tetragonal (P42/nmc) HfO2:La with La at a cation-site fraction of 12.5% and compensating V_O at an O-site fraction of 3.12%, +2% biaxial strain relative to the polar phase's (001) plane, lowest-energy orientation for this phase, one Hf28La4O62 SQS cell
functional: r2SCAN+rVV10
remark: not checked against measurements; the tetragonal cell is distorted, and is tetragonal only on average
pseudocubic short-axis length: 5.079 Å
intermediate-length cell edge in the pseudocubic setting: 5.196 Å
largest pseudocubic lattice parameter: 5.374 Å

antipolar orthorhombic (Pbca) ZrO2 with Ba on 6.25% of the cation sites and Nb on 12.5% of the cation sites, stress-free, one quasi-random Zr26Nb4Ba2O64 cell
functional: r2SCAN
remark: not checked against measurements
pseudocubic short-axis length: 5.074 Å
intermediate-length cell edge in the pseudocubic setting: 5.133 Å
largest pseudocubic lattice parameter: 5.301 Å